Computed values

(0001)-oriented β-Si3N4 with 6.0 NH2 and 6.0 NH surface species per nm², band of the symmetric N-H stretch of NH2 bonded to Hf (one mode per cell) at the reacting site before the step N-Hf(NH2)(NEtMe)2* + NH3 → N-Hf(NH2)2(NEtMe)* + HNEtMe (earlier: Hf(NEtMe)4 binds at N-H and loses NEtMe as HNEtMe, then NH3 replaces the grafted group's NEtMe with NH2, releasing HNEtMe), 1.5 nm² surface cell
functional: rev-vdW-DF2
remark: not checked against measurements
IR intensity per cell from the dynamic dipole normal to the surface: 1.2 km/mol

trigonal Nb2N (space group P-31m), one C atom captured by the Nb monovacancy, relative to the vacancy-free host, C adjacent to 5 Nb and 2 N, CH4 as C source and H2 as by-product, pure Nb as reservoir for the removed Nb
functional: PBEsol on rescaled r2SCAN geometries
remark: not checked against measurements; a site further from the vacancy may bind it more
solution energy without ZPE correction: 4.06 eV
heat of solution with the ZPE correction calculated in r2SCAN: 3.52 eV

pristine MgO (100) facet, F atom (in C5HF6O2; bonded to C; one of 6 alike) of reacted hexafluoroacetylacetone (enol) (split into C5HF6O2 (on Mg) and H (on O)), θ = 0.71 nm⁻²
functional: PBEsol ΔSCF on r2SCAN+rVV10 geometries
remark: its lab check passed, but had no case like this; other products may be lower
EB(F 1s) (adsorbate-free surface E_vac = 0, calibrated to one experimental line): 692.93 eV

4H-SiC (space group P63mc), Al on C's site, 4H polytype, hexagonal (h) C site, charge +3, 2 unpaired electrons, Al relaxed off the site, like an interstitial beside a vacancy, no free-carrier scattering, 1e20 defects/cm³
functional: PBEsol (partly with r2SCAN force constants) + T-matrix and Boltzmann transport
remark: the same calculation in r2SCAN missed its lab check on dopants that give free carriers; leaves out scattering by the defect's spin or reorientation; from a small supercell, whose images affect the defect strongly
⟨τph-def⁻¹⟩ at 2 THz (mass difference only): 0.024 ns⁻¹
⟨τph-def⁻¹⟩ at 3 THz (mass difference only): 0.13 ns⁻¹
⟨τph-def⁻¹⟩ at 4 THz (mass difference only): 0.45 ns⁻¹
⟨τph-def⁻¹⟩ at 6 THz (mass difference only): 3.3 ns⁻¹
⟨τph-def⁻¹⟩ at 8 THz (mass difference only): 18 ns⁻¹
⟨τph-def⁻¹⟩ at 12 THz (mass difference only): 9.8 ns⁻¹

an extra Y atom in hydrogenated amorphous silicon carbonitride (SiCN:H) with 21% H, charge +1, Fermi level at mid-gap, mean over cells' lowest sites
functional: r2SCAN+rVV10 on r2SCAN geometries
remark: not checked against measurements; the glass is a bond-switching model; the guest binds to a flaw of the glass in some cells; the glass settled further in some cells
solution energy relative to bulk Y: -2.53 eV
solution energy relative to an isolated Y atom: -6.86 eV

cubic NaCl (space group Fm-3m), (110)[1-10] shear loading, all other σij = 0
functional: r2SCAN
remark: past the first instability in r2SCAN
stiffness of the softest long-wavelength acoustic mode at a shear strain of 14.9%: 7.2 GPa
stiffness of the softest long-wavelength acoustic mode at a shear strain of 15.8%: 6.9 GPa
stiffness of the softest long-wavelength acoustic mode at a shear strain of 18.4%: 4.8 GPa

a single Re adatom on Cu(110)
functional: transition-state theory on r2SCAN+rVV10
remark: this method missed its lab check on barriers; the adatom is metastable, as it's lower once it enters or rearranges the surface; functionals disagree on its spin; the prefactor is assumed, and may be tenfold off; only a scale, as the barrier is under 3 kT
surface exchange rate per path for the adatom at 250 °C: 3.5e+11 s⁻¹
surface exchange rate per path for the adatom at 400 °C: 5.8e+11 s⁻¹

monolayer Sn2SSe in the SnS structure, Sn and S on top, Sn and Se at the bottom, optimized after seeding polar displacements
functional: LDA
remark: not checked against measurements
valence-band maximum (VBM) vs. vacuum above the slab: -4.406 eV
CBM energy referenced to the top-surface vacuum level: -3.537 eV

amorphous oxide with a metal composition of In:Ga:Zn = 2:3:1, O atom (bonded to 2 In and 1 Zn; 2.99 Å from the defect) at interstitial H (charge +1; as a hydroxyl; nearest metals Ga at 2.3 Å, Zn at 2.5 Å, In at 2.6 Å, Ga at 3.0 Å and In at 3.2 Å)
functional: HSE06 on r2SCAN geometries
remark: such values missed their lab check; a learned potential made the glass
¹⁷O C_Q: 4.78 MHz

a regular Si-O bond near the interface of HfO2 on Si(001), 0.4 Å into the Si from interface 1, the upper (001) face of Si against HfO2, total charge 0, reaction: Si-O + H2 → Si-H + H-O
functional: RPBE
remark: one path at one site in one model; not checked against measurements
EIS relative to neutral site + H2(g): 0.75 eV
ETS − E(site⁰) − E(H2, gas): 2.81 eV
ΔEFS vs. neutral site + H2(g): 2.73 eV

Rh(acac)3* → Rh(acac)2* + acac* on C2H5-modified Rh(111) (C2H5 coverage 3.2 nm⁻²), 1.57 nm² cell, acac: acetylacetonate
functional: harmonic transition-state theory on rev-vdW-DF2
remark: this method missed its lab check on clean surfaces' barriers; any barrier to entering the layer is left out; DFT didn't follow the whole path; may be too fast, as any rise to the separated fragments isn't counted
log10 γ (reaction probability per gas-phase collision with the surface, no blocking by the layer, 300 °C): -8.5

amorphous indium zinc oxide with an atomic In:Zn ratio of 1:5, O atom (bonded to 4 Zn; 2.96 Å from the defect) at interstitial H (charge -1; as a hydroxyl; nearest metals Zn at 2.4 Å, Zn at 2.4 Å, Zn at 2.5 Å, Zn at 2.6 Å and Zn at 2.6 Å)
functional: r2SCAN
remark: such values missed their lab check; a learned potential made the glass; it may ionize in a larger cell; metals trap two of the electrons, and in HSE06 such forms are almost never as stable as charge +1; includes a lasting rearrangement of the glass
¹⁷O C_Q: -2.19 MHz
asymmetry ηQ of the quadrupole coupling tensor: 0.07